Calculated properties

zinc blende GaP, Si(Ga)–Cd(Ga) center, in its lowest form at each charge / r²SCAN (remark: not checked against measurements) / Ω_rel at q = 0 5.1 Å^3 / lower bound over defect orientations of the formation energy change per unit tensile biaxial strain in the (001) plane, defect charge 0 -39 meV/% / biaxial strain coefficient of the defect formation energy ((001) plane, tensile positive), highest value over all orientations, charge state 0 -28 meV/% / rate of change of the formation energy with uniaxial-stress tensile strain along [110], q = 0, lowest value over orientations -21 meV/% / maximum ∂E_form/∂ε over orientations, uniaxial tension along [110] with lateral relaxation, charge state 0 -13 meV/%
monoclinic HfO2 (P21/c), Nb(Hf)–La(Hf) center, in its lowest form at each charge / HSE06 (remark: not checked against measurements) / Ω_rel at q = 0 10.5 Å^3 / biaxial strain coefficient of the formation energy, (001) plane, tensile strain positive, charge state q = 0 -174 meV/% / strain coefficient of the formation energy for uniaxial stress along [100], tension positive, charge state q = 0 -60 meV/%
sapphire (Al2O3), Y(Al)–C(Al) center, in its lowest form at each charge / r²SCAN (remark: not checked against measurements) / Ω_rel at q = 0 13.7 Å^3
wurtzite GaN (P63mc), Mn on Ga's site next to interstitial Be, in its lowest form at each charge / DD-r2SCAN (remark: not checked against measurements) / defect relaxation volume in charge state +2 at EF = E_VBM 8.6 Å^3 / defect relaxation volume in charge state +2 at EF = E_CBM 20.6 Å^3 / linear strain dependence of the formation energy under in-plane biaxial tension on (001), defect charge +2, Fermi level pinned at the valence band edge -238 meV/% / strain sensitivity of the defect formation energy under [100] uniaxial tensile stress, signed minimum over orientations (q = +2, Fermi level at VBM) -81 meV/% / max. dE_f/dε over orientations (uniaxial stress ∥ [100], tensile ε > 0, q = +2, EF = E_VBM) -80 meV/%
rock salt ZrN (Fm-3m), V(N)–F(N) center, in the lowest form on its migration path / PBEsol (remark: not checked against measurements) / V_rel 3.7 Å^3
wurtzite AlN, S(N)–Li(Al) center, in its lowest form at each charge / r²SCAN (remark: not checked against measurements) / Ω_rel at q = 0 12.9 Å^3 / biaxial strain coefficient of the formation energy, (001) plane, tensile strain positive, charge state q = 0 -309 meV/% / rate of change of the formation energy with uniaxial-stress tensile strain along [100], q = 0, lowest value over orientations -118 meV/% / maximum ∂E_form/∂ε over orientations, uniaxial tension along [100] with lateral relaxation, charge state 0 -106 meV/%